DFT results

formula, symmetry, functional, calculated band gap [eV]
orthorhombic ScCo5Ga7, Imm2, DFT-r2SCAN, 0.00
panichiite (ammonium hexachlorostannate), -, DFT-HSE06, 3.64